Computed values

When β-quartz silicon(IV) oxide is calculated with BKS (force field), the structural energy difference relative to the C2221 form is -56.48 meV per atom.